Computed values

compound, symmetry, method, remark, excess enthalpy over a mechanical mixture of Imm2 In4AuSb5 and Imm2 In4AuAs5 [meV atom⁻¹]
In4AuSbAs4, Imm2, DFT (LDA), doubtful: it includes the strain energy of another functional's geometry, -15.74